{"compound": "F on a 3-fold site neighboring Y in a 2 nm HfO2 film over a 1.25 nm SiO2 interfacial layer with a +0.2 V dipole layer", "method": "VASP (PBEsol, Makov-Payne)", "binding energy E_bind [eV]": 0.518, "log₁₀(ΔVth/mV)": -0.775, "log₁₀ of the leakage current density through the gate stack in A/cm²": -3.01, "decimal logarithm of the random telegraph signal noise in µV": 1.88}
{"compound": "H2O adsorbed on LiCl(001) under +2% strain", "method": "VASP (PBE-D3)", "binding energy E_bind [eV]": 0.538}
{"compound": "N2 adsorbed on NaF(001) under +1% strain", "method": "PySCF (PBE0-D3 in an embedded cluster)", "binding energy E_bind [eV]": 0.0815}
{"compound": "C2H4 adsorbate at the calcium center in the (001) surface of MgO strained by −3%", "method": "VASP (PBE-D3)", "binding energy E_bind [eV]": 0.319}
{"compound": "N2 on Na in LiF(001) at +2% strain", "method": "VASP (PBE-D3)", "binding energy E_bind [eV]": 0.103}
{"compound": "PH3 adsorbate at the zinc center in the (001) surface of MgO strained by −3%", "method": "PySCF (PBE0-D3 in an embedded cluster)", "binding energy E_bind [eV]": 0.202}